Calculated properties

Compound  System  Theory  Remark  Electron-impact total ionization cross section (TICS) at 70 eV [Å²]  Electron-impact total ionization cross section (TICS) at 100 eV [Å²]  Electron-impact total ionization cross section (TICS) at 200 eV [Å²]  Electron-impact total ionization cross section (TICS) at 500 eV [Å²]  Electron-impact total ionization cross section (TICS) at 1000 eV [Å²]
gaseous TiCpCl2  name: dichloro(cyclopentadienyl)titanium  binary-encounter-Bethe (BEB) theory on G0W0 levels//ωB97X-D3(BJ)  not checked against measurements  22.1  21.3  16.8  9.78  5.92